First-principles data

Q: What does r2SCAN give for an O atom (bonded to 1 In and 3 Zn; to 1 In and 4 Zn without the defect; 3.05 Å from the defect) at an O vacancy holding one H (charge +1; as H on metal; the missing O was bonded to 1 In and 3 Zn; nearest metals In at 1.8 Å, Zn at 2.1 Å, Zn at 2.2 Å, Zn at 2.2 Å and In at 3.3 Å) in amorphous In-Zn oxide (In:Zn = 1:3) (remark: not checked against measurements; a learned potential made the glass; without the cell's charged background, about 0.2 eV higher per unit of positive charge; with the core hole its sign may differ)?
A: The initial-state ΔBE(O 1s) vs. the O mean in the defect-free film is 0.02 eV and the ΔE$_{B}$(O 1s, initial state) with respect to the same site in the defect-free cell is -0.13 eV.